Calculated properties

| compound | system | method | remark | result |
|---|---|---|---|---|
| strontium-doped HfO$_2$ in the polar Pca2_1 phase, Sr on 3.12% of cation sites with compensating V_O on 1.56% of O sites | (111) film at -1% biaxial strain, one quasi-random Hf31SrO63 cell, single domain, axis 1 the long one and 3 along the polarization as counted from fluorite | DFT (PBEsol) | not checked against measurements | elastic constant C$_{11}$ 395 GPa; elastic constant C$_{22}$ 379 GPa; elastic constant C$_{33}$ 373 GPa; elastic constant C$_{23}$ 128 GPa; elastic constant C$_{13}$ 126 GPa; elastic constant C$_{12}$ 158 GPa |
| wurtzite AlN with Cr on 16.7% of the cation sites | stress-free, one quasi-random Al40Cr8N48 cell, single domain | r2SCAN+rVV10 | not checked against measurements; the gap is narrow, which makes responses unsure | elastic constant C$_{11}$ 327 GPa; elastic constant C$_{12}$ 190 GPa; elastic constant C$_{13}$ 135 GPa; elastic constant C$_{33}$ 286 GPa; elastic constant C$_{44}$ 108 GPa |
| Pca21-phase ZrO$_2$ doped with 3.12% Y and 3.12% Sc (cation-site basis) and containing 1.56% compensating O vacancies (O-site basis) | stress-free, one quasi-random Zr30YScO63 cell, single domain, axis 1 the long one and 3 along the polarization as counted from fluorite | HSE06 hybrid DFT | not checked against measurements | elastic constant C$_{11}$ 339 GPa; elastic constant C$_{22}$ 390 GPa; elastic constant C$_{33}$ 392 GPa; elastic constant C$_{23}$ 130 GPa; elastic constant C$_{13}$ 102 GPa; elastic constant C$_{12}$ 133 GPa |
| neodymium-doped ZrO$_2$ in the polar Pca2_1 phase, Nd on 6.25% of cation sites with compensating V_O on 1.56% of O sites | (001) film at +2% biaxial strain, one quasi-random Zr30Nd2O63 cell, single domain, axis 1 the long one and 3 along the polarization as counted from fluorite | DFT (PBEsol) | not checked against measurements | elastic constant C$_{11}$ 229 GPa; elastic constant C$_{22}$ 325 GPa; elastic constant C$_{33}$ 314 GPa; elastic constant C$_{23}$ 102 GPa; elastic constant C$_{13}$ 72 GPa; elastic constant C$_{12}$ 72 GPa |
| strontium-doped Hf$_{0.5}$Zr$_{0.5}$O$_2$ in the polar Pca2_1 phase, Sr on 3.12% of cation sites with compensating V_O on 1.56% of O sites | (001) film at -2% biaxial strain, one quasi-random Zr16Hf15SrO63 cell, single domain, axis 1 the long one and 3 along the polarization as counted from fluorite | DFT-LDA | not checked against measurements | elastic constant C$_{11}$ 445 GPa; elastic constant C$_{22}$ 380 GPa; elastic constant C$_{33}$ 403 GPa; elastic constant C$_{23}$ 144 GPa; elastic constant C$_{13}$ 153 GPa; elastic constant C$_{12}$ 203 GPa |
| polar orthorhombic (Pca21) Hf0.5Zr0.5O2 with Co on 3.12% of the cation sites and compensating vacancies on 1.56% of the O sites | stress-free, one quasi-random Zr16Hf15CoO63 cell, single domain, axis 1 the long one and 3 along the polarization as counted from fluorite | DFT-LDA | not checked against measurements; the gap is narrow, which makes responses unsure | elastic constant C$_{11}$ 386 GPa; elastic constant C$_{22}$ 385 GPa; elastic constant C$_{33}$ 381 GPa; elastic constant C$_{23}$ 130 GPa; elastic constant C$_{13}$ 126 GPa; elastic constant C$_{12}$ 156 GPa |
| polar orthorhombic HfO$_2$ (space group 29) with a cation-site Ti fraction of 6.25% | (111) film at +1% biaxial strain, one quasi-random Hf30Ti2O64 cell, single domain, axis 1 the long one and 3 along the polarization as counted from fluorite | DFT (PBEsol) | not checked against measurements | elastic constant C$_{11}$ 297 GPa; elastic constant C$_{22}$ 371 GPa; elastic constant C$_{33}$ 369 GPa; elastic constant C$_{23}$ 110 GPa; elastic constant C$_{13}$ 74 GPa; elastic constant C$_{12}$ 102 GPa |
| indium-doped wurtzite GaN (8.33% of cation sites) | (0001) film at +2% biaxial strain, one quasi-random Ga44In4N48 cell, single domain | DFT-LDA | not checked against measurements | elastic constant C$_{11}$ 316 GPa; elastic constant C$_{12}$ 106 GPa; elastic constant C$_{13}$ 92 GPa; elastic constant C$_{33}$ 347 GPa; elastic constant C$_{44}$ 93 GPa |
| scandium-doped wurtzite AlN (25% of cation sites) | (0001) film at +2% biaxial strain, one quasi-random Al36Sc12N48 cell, single domain | DFT (PBEsol) | not checked against measurements | elastic constant C$_{11}$ 294 GPa; elastic constant C$_{12}$ 132 GPa; elastic constant C$_{13}$ 126 GPa; elastic constant C$_{33}$ 173 GPa; elastic constant C$_{44}$ 112 GPa |
| wurtzite-type GaN with strontium substituted on 12.5% and tin on 12.5% of the cation sites | stress-free, one quasi-random Ga36Sr6Sn6N48 cell, single domain | HSE06 hybrid DFT | not checked against measurements | elastic constant C$_{11}$ 266 GPa; elastic constant C$_{12}$ 115 GPa; elastic constant C$_{13}$ 94 GPa; elastic constant C$_{33}$ 278 GPa; elastic constant C$_{44}$ 72 GPa |
| yttrium-doped HfO$_2$ in the polar Pca2_1 phase, Y on 6.25% of cation sites with compensating V_O on 1.56% of O sites | (111) film at -1% biaxial strain, one quasi-random Hf30Y2O63 cell, single domain, axis 1 the long one and 3 along the polarization as counted from fluorite | DFT-LDA | not checked against measurements | elastic constant C$_{11}$ 427 GPa; elastic constant C$_{22}$ 407 GPa; elastic constant C$_{33}$ 397 GPa; elastic constant C$_{23}$ 143 GPa; elastic constant C$_{13}$ 146 GPa; elastic constant C$_{12}$ 182 GPa |
| wurtzite Al0.75Sc0.25N with Zn on 8.33% of the cation sites and Hf on 8.33% of the cation sites | stress-free, one quasi-random Al28Sc12Hf4Zn4N48 cell, single domain | r2SCAN meta-GGA | not checked against measurements | elastic constant C$_{11}$ 298 GPa; elastic constant C$_{12}$ 143 GPa; elastic constant C$_{13}$ 130 GPa; elastic constant C$_{33}$ 210 GPa; elastic constant C$_{44}$ 94 GPa |
| lanthanum-doped ZrO$_2$ in the polar Pca2_1 phase, La on 6.25% of cation sites with compensating V_O on 1.56% of O sites | (001) film at +2% biaxial strain, one quasi-random Zr30La2O63 cell, single domain, axis 1 the long one and 3 along the polarization as counted from fluorite | r2SCAN meta-GGA | not checked against measurements | elastic constant C$_{11}$ 171 GPa; elastic constant C$_{22}$ 319 GPa; elastic constant C$_{33}$ 321 GPa; elastic constant C$_{23}$ 99 GPa; elastic constant C$_{13}$ 51 GPa; elastic constant C$_{12}$ 46 GPa |
| barium-doped Hf$_{0.5}$Zr$_{0.5}$O$_2$ in the polar Pca2_1 phase, Ba on 3.12% of cation sites with compensating V_O on 1.56% of O sites | (001) film at +2% biaxial strain, one quasi-random Zr16Hf15BaO63 cell, single domain, axis 1 the long one and 3 along the polarization as counted from fluorite | DFT (PBEsol) | not checked against measurements | elastic constant C$_{11}$ 235 GPa; elastic constant C$_{22}$ 327 GPa; elastic constant C$_{33}$ 323 GPa; elastic constant C$_{23}$ 99 GPa; elastic constant C$_{13}$ 69 GPa; elastic constant C$_{12}$ 69 GPa |
| lutetium-doped wurtzite AlN (4.17% of cation sites) | stress-free, one quasi-random Al46Lu2N48 cell, single domain | DFT (PBEsol) | not checked against measurements | elastic constant C$_{11}$ 359 GPa; elastic constant C$_{12}$ 136 GPa; elastic constant C$_{13}$ 112 GPa; elastic constant C$_{33}$ 329 GPa; elastic constant C$_{44}$ 106 GPa |
| wurtzite GaN with Zn on 8.33% of the cation sites and Ta on 4.17% of the cation sites | stress-free, one quasi-random Ga42Zn4Ta2N48 cell, single domain | DFT-LDA | not checked against measurements | elastic constant C$_{11}$ 343 GPa; elastic constant C$_{12}$ 137 GPa; elastic constant C$_{13}$ 107 GPa; elastic constant C$_{33}$ 374 GPa; elastic constant C$_{44}$ 88 GPa |
| polar orthorhombic (Pca21) HfO$_2$ | (011) film at +1% biaxial strain, single domain, axis 1 the long one and 3 along the polarization as counted from fluorite | DFT-LDA | not checked against measurements | elastic constant C$_{11}$ 399 GPa; elastic constant C$_{22}$ 404 GPa; elastic constant C$_{33}$ 394 GPa; elastic constant C$_{23}$ 132 GPa; elastic constant C$_{13}$ 121 GPa; elastic constant C$_{12}$ 155 GPa |
| scandium-doped HfO$_2$ in the polar Pca2_1 phase, Sc on 12.5% of cation sites with compensating V_O on 3.12% of O sites | (001) film at -2% biaxial strain, one quasi-random Hf28Sc4O62 cell, single domain, axis 1 the long one and 3 along the polarization as counted from fluorite | DFT (PBEsol) | not checked against measurements | elastic constant C$_{11}$ 415 GPa; elastic constant C$_{22}$ 397 GPa; elastic constant C$_{33}$ 411 GPa; elastic constant C$_{23}$ 149 GPa; elastic constant C$_{13}$ 136 GPa; elastic constant C$_{12}$ 189 GPa |
| wurtzite-type Al$_{0.75}$Sc$_{0.25}$N with magnesium substituted on 4.17% and silicon on 4.17% of the cation sites | stress-free, one quasi-random Al32Sc12Si2Mg2N48 cell, single domain | HSE06 hybrid DFT | not checked against measurements | elastic constant C$_{11}$ 328 GPa; elastic constant C$_{12}$ 146 GPa; elastic constant C$_{13}$ 128 GPa; elastic constant C$_{33}$ 242 GPa; elastic constant C$_{44}$ 106 GPa |
| wurtzite Al0.67Sc0.33N with Ga on 33.3% of the cation sites | stress-free, one quasi-random Sc16Al16Ga16N48 cell, single domain | HSE06 hybrid DFT | not checked against measurements | elastic constant C$_{11}$ 303 GPa; elastic constant C$_{12}$ 144 GPa; elastic constant C$_{13}$ 128 GPa; elastic constant C$_{33}$ 228 GPa; elastic constant C$_{44}$ 91 GPa |
| boron-doped wurtzite GaN (8.33% of cation sites) | (0001) film at 0% biaxial strain, one quasi-random Ga44B4N48 cell, single domain | DFT (PBEsol) | not checked against measurements | elastic constant C$_{11}$ 364 GPa; elastic constant C$_{12}$ 132 GPa; elastic constant C$_{13}$ 97 GPa; elastic constant C$_{33}$ 397 GPa; elastic constant C$_{44}$ 98 GPa |
| indium-doped wurtzite Al$_{0.75}$Sc$_{0.25}$N (4.17% of cation sites) | stress-free, one quasi-random Al34Sc12In2N48 cell, single domain | HSE06 hybrid DFT | not checked against measurements | elastic constant C$_{11}$ 326 GPa; elastic constant C$_{12}$ 145 GPa; elastic constant C$_{13}$ 127 GPa; elastic constant C$_{33}$ 252 GPa; elastic constant C$_{44}$ 103 GPa |
| wurtzite ZnO with lanthanum substituted on 12.5% of cation sites and a compensating cation-vacancy concentration of 6.25% of cation sites | stress-free, one quasi-random Zn39La6O48 cell, single domain | r2SCAN meta-GGA | not checked against measurements | elastic constant C$_{11}$ 155 GPa; elastic constant C$_{12}$ 103 GPa; elastic constant C$_{13}$ 88 GPa; elastic constant C$_{33}$ 167 GPa; elastic constant C$_{44}$ 33 GPa |
| polar orthorhombic Hf$_{0.5}$Zr$_{0.5}$O$_2$ (space group 29) with a cation-site Ti fraction of 6.25% | stress-free, one quasi-random Hf15Zr15Ti2O64 cell, single domain, axis 1 the long one and 3 along the polarization as counted from fluorite | DFT-LDA | not checked against measurements | elastic constant C$_{11}$ 399 GPa; elastic constant C$_{22}$ 401 GPa; elastic constant C$_{33}$ 384 GPa; elastic constant C$_{23}$ 132 GPa; elastic constant C$_{13}$ 121 GPa; elastic constant C$_{12}$ 159 GPa |